Calculated properties

With r2SCAN+rVV10, we obtain for an unsupported 8-cation-layer Hf0.5Zr0.5O2 (011) slab cleaved from the monoclinic P21/c phase (ordering: alternating Hf/Zr planes, surface substitution: O → NH, 1 per face per cell, cell area: 38 Å²) (remark: not checked against measurements; sensitive to the arrangement of H; the k-mesh can miss a band edge) an ionization potential (IP) at the face with the higher vacuum level of 6.13 eV, an ionization energy of the surface with the lower vacuum level of 6.09 eV, an EEA on the high-vacuum-level side of the film of 2.05 eV, an electron affinity χ at the face with the lower vacuum level of 2.01 eV and a computed energy gap (counting any surface states) of 4.08 eV.
Calculations on a free-standing (010) film of 6 cation layers cut from polar orthorhombic (Pca21) ZrO2 (polar axis c, with 2 HF taken up on each face per 27 Å² cell) with one-shot HSE06 on r2SCAN+rVV10 orbitals and geometries (remark: not checked against measurements; sensitive to the arrangement of H; the k-mesh can miss a band edge) yield an ionization potential (IP) at the face with the higher vacuum level of 8.07 eV, an ionization energy of the surface with the lower vacuum level of 7.92 eV, an EEA on the high-vacuum-level side of the film of 2.27 eV, an electron affinity χ at the face with the lower vacuum level of 2.13 eV and a computed energy gap (counting any surface states) of 5.80 eV.